Calculated properties

| Crystal | Case | Functional | Remark | C 1s BE (vs. E_vac of the adsorbate-free surface, one-point calibration to experiment) [eV] |
|---|---|---|---|---|
| silanol-terminated SiO2 (α-cristobalite, (101) face) with 4.9 single ≡Si–OH sites per nm² | C atom (in C4H11O2Si; bonded to 2 H, O and C; one of 2 alike) of the adsorbed product of the step O-Si(OEt)3* → O-SiH(OEt)2* + MeCH=O (earlier: Si(OEt)4 binds at O-H and loses OEt as EtOH), adsorption density 0.61 nm⁻² | HSE06 ΔSCF on r²SCAN+rVV10 geometries | its lab check passed, but had no case like this; the product may have lower forms | 292.42 |